Calculated properties

PET-OMat-S (machine-learned potential) run on Sc2Co3PtAg2 [Fmmm, orthorhombic] (remark: doubtful: the cell and its end members may not have kept one structure) finished: enthalpy of mixing ΔH_mix from the P4/mmm end members ScPt2Ag and ScCo2Ag = 5.575 meV per atom